Computed values

According to rev-vdW-DF2, the TMA precursor adsorbed on bare Ti(0001) (not dissociated, surface concentration 0.84E14 cm-2) (remark: the same calculation in r2SCAN+rVV10 missed its lab check; the program warned about an electronic state; at best metastable, as a reacted form is lower in r2SCAN+rVV10) has an E_ad with ½ E(Al2Me6) as the gas-phase reference of -2.05 eV. According to r²SCAN-D4//ωB97X-D3(BJ), the dissociation of gaseous AuF into Au and F atoms (remark: not checked against measurements) has a 0 K bond dissociation energy of 3.16 eV. According to harmonic transition-state theory on rev-vdW-DF2, the reaction CH2C(CH2)CHO* + O* → CH2C(CH2)CO* + OH* on Ru(10-11) (remark: this method missed its lab check on barriers) has a log10 of the forward rate coefficient in s⁻¹ per surface site at 200 °C, for unit coverages of the reactants of -1.7, a log10 of the forward rate coefficient in s⁻¹ per surface site at 300 °C, for unit coverages of the reactants of 0.9, a log10 of the forward rate coefficient in s⁻¹ per surface site at 400 °C, for unit coverages of the reactants of 2.8 and a log10 of the site-normalized backward rate constant in s⁻¹ at unit coverages, 300 °C of 4.4. According to LC-ωPBE-D3(BJ)/SMD//B3LYP-D4, the aqueous GeH(SiH3)F-SiH3 + OH⁻ reaction (Ge–Si cleavage, SiGe cluster model) (associative pathway, 3 additional explicit waters, etchant concentration 1 mol/L) (remark: this method missed its lab check) has a complexation free energy at 25 °C (reactant complex minus separated reactants) of 36.8 kJ mol⁻¹, a Gibbs free energy of the first intermediate (adduct) relative to the separated reactants at 25 °C of -5.9 kJ mol⁻¹, a ΔG(IM2) relative to isolated reactants (bond cleaved, new group on central atom, T = 25 °C) of 102.2 kJ mol⁻¹, a free energy of the H-transfer transition state TS3 relative to the isolated reactants at 25 °C of 100.1 kJ mol⁻¹ and a relative Gibbs energy of the post-reaction complex (25 °C, separated reactants as zero) of -19.7 kJ mol⁻¹. At the transition-state theory on HSE06-D3(BJ)//r²SCAN+rVV10 level, the reaction MoOF5* + H2 → MoHOF4* + HF on amorphous Al2O3 with 7.2 OH per nm², carrying the product of MoF6 → MoF5* + F* (with one of the surface's O pulled off it and onto the Mo in the product's settled form, so that the unit has no bond to the surface) (1.11 nm² periodic slab, gas held at 10 Pa) (remark: not checked against measurements; one patch of a glass that a learned potential made; the precursor's own reaction is doubtful; the slab has a lower form) shows a log10 of the net rate per site in s⁻¹ at 150 °C, ignoring competing reactions of -17.2, a log10 of the net rate per site in s⁻¹ at 250 °C, ignoring competing reactions of -13.4, a log10 of the net rate per site in s⁻¹ at 350 °C, ignoring competing reactions of -10.9 and a log10 of the net rate per site in s⁻¹ at 450 °C, ignoring competing reactions of -9.1. At the ωB97M-V//ωB97X-D3(BJ) level, the Br⁻ + Pt(CO)2 dissociation channel of isolated PtBr(CO)2⁻ (remark: not checked against measurements) shows an energy change on dissociation at 0 K of 1.45 eV. At the HSE06 on r²SCAN geometries level, an O atom (bonded to 2 In, 1 Ga and 1 Zn; 2.78 Å from the defect) at interstitial H (charge -1; as a hydroxyl; nearest metals Zn at 2.4 Å, Zn at 2.5 Å, Ga at 2.5 Å, Ga at 2.5 Å and In at 2.8 Å) in am-InGaZnO4 (remark: such values missed their lab check; a learned potential made the glass; metals trap two of the electrons, and in HSE06 such forms are almost never as stable as charge +1; the sign means little, as η is near 1) shows a ¹⁷O quadrupolar coupling constant C_Q of 1.77 MHz. At the r²SCAN level, a freestanding 2.96-nm-thick (110)-oriented thin film of cubic aluminium (space group Fm-3m) (21 monolayers, 300 K, transport along [1-10], projected onto atomic spheres) shows a relative contribution of atomic layer 7 from the top to the ballistic conductance of 4.8 %, a relative contribution of atomic layer 8 from the top to the ballistic conductance of 4.7 %, a relative contribution of atomic layer 9 from the top to the ballistic conductance of 4.7 %, a relative contribution of atomic layer 10 from the top to the ballistic conductance of 4.7 % and a relative contribution of atomic layer 11 from the top to the ballistic conductance of 4.6 %. According to r²SCAN ΔSCF on r²SCAN+rVV10 geometries, an N atom (bonded to 2 C and Hf; one of 2 alike) of intact adsorbed Hf(NMe2)4 on bare monoclinic HfO2(-111) (coverage 0.76 per nm²) (remark: not checked against measurements) has a N 1s core-electron binding energy shift (ΔCEBE) relative to N coordinated by 2 C and one Hf in the free TDMAH molecule of -0.59 eV, a N 1s BE shift due to initial-state effects, relative to N with bonds to 2 C and Hf in Hf(NMe2)4 vapor of 0.35 eV and a screening component of ΔE_B(N 1s) vs. N bound to 2 C and Hf in TDMAH vapor of -0.94 eV. At the r²SCAN+rVV10 level, 4H-SiC(0001), with one H on each top Si atom, after adsorbing 2.0 HF per nm² (simulation cell with a 0.98 nm² cross-section parallel to the surface) (remark: a rebuilt layer, which a real surface needn't reach; from a provisional projection; on the hexagonally stacked one of this polytype's two terraces) shows an initial mean ICOHP of intact Si–C backbonds, surface Si later bonded to 1 added F of -7.02 eV and a mean ICOHP of the intact Si–C back bonds after modification, for surface Si bonded to 1 added F of -7.53 eV. According to r²SCAN+rVV10, Y,Ce-codoped polar orthorhombic (Pca2_1) ZrO2 with Y on 12.5% and Ce on 6.25% of the cation sites and compensating vacancies on 3.12% of the O sites (no applied stress, one quasirandom Zr26Y4Ce2O62 supercell, lowest-energy route found for polarity inversion of 32 f.u., path unconstrained) (remark: not checked against measurements; the polar phase is strongly distorted) has a polarization switching barrier of 8.3 meV per formula unit. According to HSE06 on r²SCAN geometries, a Zn atom (bonded to 4 O; 2.86 Å from the defect) at interstitial H (charge +1; as a hydroxyl; nearest metals Zn at 2.4 Å, Zn at 2.4 Å, Zn at 2.5 Å, Zn at 2.9 Å and Zn at 2.9 Å) in amorphous In-Zn-O with In:Zn = 1:3 (remark: such values missed their lab check; a learned potential made the glass; the sign means little, as η is near 1) has a C_Q(⁶⁷Zn) of -22.7 MHz. At the ωB97M-V/SMD//B3LYP-D4 level, TS2 (Si(OH)F2-OSi(OH)3 + HF, Si–O cleavage, SiO2 cluster model, aq.) (3 further explicit waters, etchant at 1 mol/L, associative path; at this point: H transfer) shows a Wiberg bond order between the central Si and the leaving O of 0.45, an IAO-derived charge of the silicon center of 2.03 e and an IAO charge on the leaving O of -0.92 e. According to B2GP-PLYP-D3(BJ)//ωB97X-D3(BJ), the gas-phase dissociative electron attachment e⁻ + TaOCl2 → TaOCl + Cl⁻ (remark: not checked against measurements; a ground state's spin is unsure; lacks the spin-orbit correction) has a thermodynamic threshold (T = 0 K) of 1.86 eV. According to GGA-PBEsol, skutterudite rhodium triphosphide (geometry optimized at the r²SCAN level) (remark: its Fermi surface is small, so slight doping could change this greatly) has a ρ₀λ figure of merit in the constant-mean-free-path approximation of 173 ×10⁻¹⁶ Ω m². At the r²SCAN+rVV10 level, the reaction O-[C3H9Si]* + AlCl3 → O-AlCl2* + [C3H9Si]Cl at a full inhibitor layer of (dimethylamino)trimethylsilane (bound by SiMe3(NMe2) + H* → SiC3H9* + C2H7N; 2.8 per nm²) on amorphous SiO2 with 4.1 OH per nm² (1.45 nm² cell) (remark: not checked against measurements; one patch of a glass that a learned potential made; the slab has a lower form) shows a ΔE_TS (vs. separated reactants) of 0.24 eV, an activation energy from the adsorbed state of 1.08 eV, an adsorbed-product state energy with respect to the isolated reactants of -0.45 eV and a ΔE, separated reactants → separated products of -0.12 eV. According to ωB97M-V/SMD//B3LYP-D4, the first activated complex in the rupture of the Zr-O bond of the ZrO2 model cluster Zr(OH)3-OZr(OH)3 by the Cl⁻ anion in aqueous medium (3 further explicit waters, etchant at 1 mol/L, a path on which the metal first binds the new group; at this point: Zr-Cl forms) has a Wiberg bond order between the central Zr and the leaving O of 0.40, an IAO-derived charge of the zirconium center of 1.76 e, an IAO charge on the leaving O of -0.85 e and a Zr-Cl WBO (bond being formed) of 0.11. According to harmonic transition-state theory on rev-vdW-DF2, the reaction Ti(CH3CH(CH3)O)N* → TiN* + CH3CH(CH3)O* on N/Ti-terminated TiN(100) (remark: this method missed its lab check on barriers) has a log10 of the forward rate constant in s⁻¹ at 200 °C of -4.2, a log10 of the forward rate constant in s⁻¹ at 300 °C of -1.3, a log10 of the forward rate constant in s⁻¹ at 400 °C of 0.8 and a log10 of the site-normalized backward rate constant in s⁻¹ at unit coverages, 300 °C of 8.4. According to rev-vdW-DF2, the decomposition of adsorbed acetylacetonate to CH3C(O)CHC(CH2)O* and H* over Cu(111) (acac: acetylacetonate) (remark: not checked against measurements) has a reaction energy relative to isolated adsorbed species, without coadsorbate interactions of 0.44 eV. According to r²SCAN, ScPtP (space group Pnma) (r2SCAN structure, axes b < a < c) (remark: its Fermi surface is small, so slight doping could change this greatly) has a product of bulk resistivity and electron mean free path for current along a, with constant mean free path of 182 ×10⁻¹⁶ Ω m², a ρλ along the b axis at constant λ of 122 ×10⁻¹⁶ Ω m², a ρ₀λ product along c (constant mean free path approximation) of 178 ×10⁻¹⁶ Ω m² and a resistivity times electron mean free path (same λ for all states, from the directional mean of the conductivity) of 155 ×10⁻¹⁶ Ω m². According to r²SCAN, an O atom (bonded to 1 Ga and 3 Zn; 2.94 Å from the defect) at interstitial H (charge -1; as H on metal; nearest metals Zn at 1.7 Å, Zn at 1.8 Å, Zn at 2.6 Å, Zn at 3.3 Å and Zn at 3.3 Å) in amorphous Ga-Zn-O with Ga:Zn = 1:5 (remark: not checked against measurements; a learned potential made the glass; usually not the lowest form at this charge; without the cell's charged background, about 0.2 eV higher per unit of positive charge; with the core hole its sign may differ) has an initial-state contribution to the O 1s binding energy shift from the average over O atoms in the defect-free film of 0.33 eV and a change in the atom's initial-state O 1s binding energy on introducing the defect of -0.10 eV. At the r²SCAN + Landauer transport level, B at the Σ3 (111) symmetric tilt boundary about [1-10] in bcc Mo (interstitial solute, areal density 5.82 nm⁻²) (remark: this method missed its lab check on pure metals' clean boundaries) shows a solute-induced increase in specific grain boundary resistance of -0.014 fΩ m², an areal resistance of 0.770 fΩ m², a R̄ of 48.3 % and a ballistic Landauer conductance per unit area of 0.6264 ×10¹⁵ S/m². According to transition-state theory on PBE0-D3(BJ), the gas-phase reaction Zr(OtBu)4 + H2O → Zr(OH)(OtBu)3 + tBuOH (remark: not checked against measurements; the saddle lies below the separated products; the reactants first form a complex; the barrier from the reactants' complex may be much higher) has a base-10 logarithm of the per-molecule reaction rate in s⁻¹ at 200 °C and p(co-reactant) = 100 Pa of 0.9, a base-10 logarithm of the per-molecule reaction rate in s⁻¹ at 300 °C and p(co-reactant) = 100 Pa of 0.7 and a base-10 logarithm of the per-molecule reaction rate in s⁻¹ at 400 °C and p(co-reactant) = 100 Pa of 0.6. According to r²SCAN, an O atom (bonded to 1 In and 2 Zn; 2.55 Å from the defect) at an O vacancy holding one H (charge -1; as H on metal; the missing O was bonded to 1 In, 2 Ga and 1 Zn; nearest metals Ga at 1.7 Å, Ga at 1.7 Å, Zn at 1.9 Å, In at 2.6 Å and Ga at 3.2 Å) in amorphous In-Ga-Zn-O (In:Ga:Zn = 1:3:6) (remark: not checked against measurements; a learned potential made the glass; metals trap two of the electrons, and in HSE06 such forms are almost never as stable as charge +1; without the cell's charged background, about 0.2 eV higher per unit of positive charge; with the core hole its sign may differ) has an initial-state contribution to the O 1s binding energy shift from the average over O atoms in the defect-free film of -0.83 eV and a change in the atom's initial-state O 1s binding energy on introducing the defect of -0.39 eV.